DFT results

Q: What does HSE12s+SOC give for NbW2MoC4 (Cmm2)?
A: The volume is 10.4 A^3/atom.

Q: What does r2SCAN meta-GGA give for VPd (Pmma)?
A: The volume is 14.0 A^3/atom.